First-principles data

a free-standing (112) film of 8 cation layers cut from tetragonal (P42/nmc) ZrO2, indexed on a 3.6 × 3.6 × 5.2 Å cell, at +1.5% biaxial strain, bare by r²SCAN+rVV10 (remark: the same calculation in HSE06 missed its lab check; it may have no barrier to the lower form; only metastable; the k-mesh can miss a band edge) -> bulk-referenced ionization potential (average of the two surfaces) 7.01 eV
a free-standing (111) film of 8 cation layers cut from polar orthorhombic (Pca21) Hf0.5Zr0.5O2, polar axis c, Hf and Zr in alternate planes, with 4 H2O taken up on each face per 45 Å² cell by one-shot HSE06 on r²SCAN+rVV10 orbitals and geometries (remark: this method missed its lab check; some molecules are loosely bound and turn easily; sensitive to the arrangement of H; the k-mesh can miss a band edge) -> ionization energy from the bulk VBM at the positive polar surface 5.29 eV, ionisation potential from the bulk valence band maximum at the negatively polarised face 9.63 eV